LAK on r²SCAN geometries predicts that an H atom (neighbours In at 1.83 Å (which has 5 O), Zn at 2.02 Å (4 O), In at 2.17 Å (4 O); nearest O at 2.31 and 2.62 Å) at interstitial H (charge -1; as H on metal; nearest metals In at 1.8 Å, Zn at 2.0 Å, In at 2.2 Å, In at 2.7 Å and Zn at 2.8 Å) in am-InGaZnO4 (remark: such values missed their lab check, which had only other elements; a learned potential made the glass; usually not the lowest form at this charge) has a quadrupole coupling C_Q of ²H of 0.052 MHz and a field-gradient asymmetry η of 0.28.